Calculated properties

## Cd4 S1 Se2 Te1 (space group Cm, No. 8), periodic 1/1 multilayer
PW91 results
remark: doubtful: it includes the strain energy of another functional's geometry
formation enthalpy: -0.4 eV/atom

## Ba1 Cl4 Sr1 (space group Pmmn, No. 59), periodic 2/2 multilayer
PBE results
formation enthalpy: -2.6 eV/atom

## Co3 N2 Ni3 (space group P321, No. 150), periodic 1/1 multilayer
MACE-MPA-0 (machine-learned potential) results
formation enthalpy: 0.0 eV/atom

## As1 C1 Cs1 Lu2 (space group P4mm, No. 99)
PBEsol results
formation enthalpy: -0.4 eV/atom

## Al1 C2 Ga1 Ti4 (space group P6̄m2, No. 187), periodic 1/1 multilayer
PBEsol results
formation enthalpy: -0.8 eV/atom

## defect chalcopyrite CdAl2S4 (space group I-4)
PBE results
formation enthalpy: -1.0 eV/atom

## Ge1 Si1 Ti1 Zr1 (space group Pm, No. 6)
r2SCAN+rVV10 results
remark: doubtful: it includes the strain energy of another functional's geometry
formation enthalpy: -0.8 eV/atom

## Cl6 K2 Te1 (space group Fm3̄m, No. 225)
PBE results
remark: doubtful: it includes the strain energy of another functional's geometry
formation enthalpy: -1.2 eV/atom

## PdBrCl (space group P2/c), 2 + 2 superlattice
LDA results
remark: doubtful: it includes the strain energy of another functional's geometry
formation enthalpy: -0.6 eV/atom

## Pb2Sn2SeSTe2 (space group P4/mmm), 1 + 1 superlattice
PBE results
remark: doubtful: it includes the strain energy of another functional's geometry
formation enthalpy: -0.3 eV/atom

## Ba1 O6 Sr1 Zr2 (space group Pmma, No. 51), periodic 2/2 multilayer
PBE results
formation enthalpy: -3.3 eV/atom

## Si2 Ti1 V1 (space group Immm, No. 71)
PET-OMat-S (machine-learned potential) results
formation enthalpy: -0.4 eV/atom

## Y3GaC (space group Pm-3m)
SevenNet-l3i5 (machine-learned potential) results
formation enthalpy: -0.5 eV/atom

## Fe3 Ge1 Mn3 Sn1 (space group P3m1, No. 156), periodic 2/2 multilayer
MACE-MPA-0 (machine-learned potential) results
formation enthalpy: 0.0 eV/atom

## Al2 Cu1 S4, 2D form
PBE+D3 results
formation enthalpy: -0.8 eV/atom

## Pb2 S2 Se1 Sn2 Te1 (space group Pm, No. 6), periodic 4/4 multilayer
PBEsol results
formation enthalpy: -0.4 eV/atom

## Mg1 O4 Sc2 (space group I4/mmm, No. 139)
PBEsol results
formation enthalpy: -3.0 eV/atom

## Si1 Te1 Th1 (space group I4/mmm, No. 139)
rev-vdW-DF2 results
remark: doubtful: it includes the strain energy of another functional's geometry
formation enthalpy: -0.9 eV/atom

## Au3 Ir4 Pd3 (space group Pmmm, No. 47), periodic 1/1 multilayer
MACE-MPA-0 (machine-learned potential) results
formation enthalpy: 0.3 eV/atom

## Fe1 Mn1 Ni1 Pt1 (space group R3m, No. 160)
LAK results
remark: not the ground state; doubtful: it includes the strain energy of another functional's geometry
formation enthalpy: -0.1 eV/atom

## As2 Ge2 P2 Pb1 Sn1 (space group Cm, No. 8), periodic 1/1 multilayer
revPBE+D3(BJ) results
formation enthalpy: 0.0 eV/atom

## cubic antiperovskite Sr₃GeO (space group Pm3̄m, No. 221)
PBE results
remark: doubtful: it includes the strain energy of another functional's geometry
formation enthalpy: -1.4 eV/atom

## Ba2 O6 Sn1 Ta1 (space group R3̄m, No. 166), periodic 2/2 multilayer
LDA results
remark: doubtful: it includes the strain energy of another functional's geometry
formation enthalpy: -2.9 eV/atom

## In2 N4 Sc1 Y1 (space group Cm, No. 8)
PBE results
formation enthalpy: -0.7 eV/atom

## Al2 As3 Ga1 In1 Sb1 (space group P1, No. 1), periodic 1/1 multilayer
PET-MAD-S 1.6 (machine-learned potential) results
formation enthalpy: -0.4 eV/atom

## Ge1 Ni2 Si1 Ti2 (space group R3m, No. 160), periodic 2/2 multilayer
PBEsol results
formation enthalpy: -0.8 eV/atom

## Au2 Cs1 Na1 (space group P4/mmm, No. 123)
PBE results
formation enthalpy: -0.3 eV/atom

## S2 Sn1, 2D form
r2SCAN+D3(BJ) results
remark: doubtful: it includes the strain energy of another functional's geometry
formation enthalpy: -0.5 eV/atom

## Al1 Na6 Sn1 Zn1 (space group C2/m, No. 12), periodic 2/2 multilayer
PBE results
formation enthalpy: 0.0 eV/atom

## As1 Cd2 Cl1 (space group P3m1, No. 156)
PET-MAD-S 1.6 (machine-learned potential) results
formation enthalpy: -0.5 eV/atom

## InTe, sheet
r2SCAN+D3(BJ) results
remark: doubtful: it includes the strain energy of another functional's geometry
formation enthalpy: -0.4 eV/atom

## Ge1 Ni2 Ru2 Si3 (space group Pm, No. 6)
PBE results
formation enthalpy: -0.5 eV/atom